{"compound": "alpha-tin monoxide", "space_group": "P4/nmm", "system": "lutetium at the tin position (Lu_Sn), 1 in every 16 substituted", "method": "r2SCAN+D3(BJ)", "density of states within about 0.4 eV of the Fermi energy [states/eV per atom]": 0.111}